Calculated properties

thermal ALD of HfSi on Si-terminated HfSi(210) (axes b < c < a) from HfBr4, then SiCl4, then H2, doses: 10 Pa for 2 s then 100 Pa for 10 s then 100 Pa for 10 s, with 5 s purges | a mean-field microkinetic model on RPBE//rev-vdW-DF2 (worse than guessing on published processes) (remark: this model missed its lab check; some by-products' volatility is assumed; no growth of HfSi; that may be false, as this functional puts deposition too far uphill) | net Hf growth per cycle (100 °C): 0.00 atoms/nm² | net Si growth per cycle (100 °C): 0.00 atoms/nm² | net Hf growth per cycle (200 °C): 0.00 atoms/nm² | net Si growth per cycle (200 °C): 0.00 atoms/nm² | net Hf growth per cycle (300 °C): 0.00 atoms/nm² | net Si growth per cycle (300 °C): 0.00 atoms/nm²
thermal-mode ALD of HfN, step 1 HfF4, step 2 NH3, step 3 H2, on the HfN(100) growth surface with both Hf and N in the terminating layer, doses: 10 Pa for 2 s then 100 Pa for 10 s then 100 Pa for 10 s, with 5 s purges | a mean-field microkinetic model on r²SCAN+rVV10//rev-vdW-DF2 (worse than guessing on published processes) (remark: this model missed its lab check; the model lacks some of a nitride's states, so a lack of growth may be false; no growth of HfN; that may be false, as this functional puts deposition too far uphill) | net Hf growth per cycle (400 °C): 0.00 atoms/nm² | net N growth per cycle (400 °C): 0.00 atoms/nm²